crystal  symmetry  method  volume [Å³/atom]
Ga5N2As3  Imm2  PET-OMAD-S (machine-learned potential)  17